formula; space group; case; method; DOS within ~0.4 eV of EF [states/eV per atom]
ReMo₄S₈Se₂; Cm; -; r2SCAN+D3(BJ); 0.449
Ga₅ZnO₈; I4̄m2; neutral Ga vacancy (V(Ga)) (6-fold site), supercell of 28 atoms; PBEsol+U; 0.338